Simulation summary

2D heterostructure Mo<sub>0.75</sub>W<sub>0.25</sub>Te<sub>2</sub>/ZrS<sub>2</sub> by r2SCAN+rVV10 with HSE06 band edges (remark: unreliable, as it has next to no gap) => conduction band lineup (Mo<sub>0.75</sub>W<sub>0.25</sub>Te<sub>2</sub> measured from ZrS<sub>2</sub>) 1.17 eV
SrSn(010)/HgCdO<sub>2</sub>(11-1) interface by r2SCAN+rVV10 => closest atomic contact across the interface 2.41 angstrom, interface dipole -1.89 eV
monolayer WSSe (Se side down) on TiS2 by r2SCAN+rVV10 with HSE06 band edges (remark: this method failed a lab check: a barrier's change between two contacts, against spectra) => n-type Schottky barrier 1.97 eV, p-type Schottky barrier -0.0380 eV
F-43m InAs(110) on F-43m ZnTe(110) by r2SCAN+rVV10 with HSE06 band edges => valence band lineup (InAs measured from ZnTe) 0.150 eV, conduction band lineup (InAs measured from ZnTe) -1.59 eV